Calculated properties

DFT (r2SCAN) gives the (11$\bar{2}$0) face of IrBe$_{3}$ (P6$_{3}$/mmc) an E$_{vac}$ − E$_{F}$ of 4.46 eV. DFT (r2SCAN) gives the (031) face of Pt$_{6}$Cu$_{3}$H (Pmmn) an E$_{vac}$ − E$_{F}$ of 5.43 eV. DFT (r2SCAN) predicts that the (11$\bar{2}$8) face of ZrNbC$_{2}$ (P6$_{3}$/mmc) has an E$_{vac}$ − E$_{F}$ of 3.45 eV. DFT (r2SCAN) gives the (21$\bar{3}$1) face of PaTc$_{3}$B$_{2}$ (P6/mmm) an E$_{vac}$ − E$_{F}$ of 4.10 eV. DFT (r2SCAN) predicts that the (102) face of PbYO (P4/nmm) has an E$_{vac}$ − E$_{F}$ of 3.52 eV. DFT (r2SCAN) gives the (001) face of Sc$_{2}$Os (Pnma) an E$_{vac}$ − E$_{F}$ of 3.52 eV. r2SCAN+rVV10 predicts that the (11$\bar{2}$0) face of Ru$_{2}$ZnSn (P6$_{3}$/mmc) has an E$_{vac}$ − E$_{F}$ of 4.69 eV. DFT (r2SCAN) gives the (001) face of NaZr$_{2}$Ta$_{4}$Bi$_{2}$ (I4/mmm) an E$_{vac}$ − E$_{F}$ of 1.93 eV. DFT (r2SCAN) gives the (111) face of A15 Zr$_{3}$Au an E$_{vac}$ − E$_{F}$ of 3.41 eV. DFT (r2SCAN) gives the (201) face of Ti$_{2}$TcSi$_{2}$ (P4/mbm) an E$_{vac}$ − E$_{F}$ of 4.57 eV. DFT (r2SCAN) predicts that the (150) face of LaRuSi$_{2}$ (Cmcm) has an E$_{vac}$ − E$_{F}$ of 3.74 eV. DFT (r2SCAN) gives the (101) face of Ba$_{4}$GeO (Cmcm) an E$_{vac}$ − E$_{F}$ of 2.13 eV. DFT (r2SCAN) predicts that the (0001) surface of Na3Zr6N8 (P-3m1) has an E$_{vac}$ − E$_{F}$ of 3.48 eV. DFT (r2SCAN) predicts that the (101) surface of Ba4Pm2Cu5TaO14 (P4/mbm) has an E$_{vac}$ − E$_{F}$ of 4.22 eV. DFT (r2SCAN) predicts that the (110) face of NiCuGe$_{2}$ (Pmma) (no spin) has an E$_{vac}$ − E$_{F}$ of 4.56 eV. DFT (PBEsol) gives the (001) surface of CsPd2As2 (C2/m) an E$_{vac}$ − E$_{F}$ of 1.04 eV.